Calculations on TaNb₃Ni₄Ga₄ (P4̄3m) with PBE0-1/3 (remark: doubtful: it includes the strain energy of another functional's geometry) yield an excess enthalpy over a mechanical mixture of F4̄3m TaNiGa and F4̄3m NbNiGa of -0.271 meV atom⁻¹.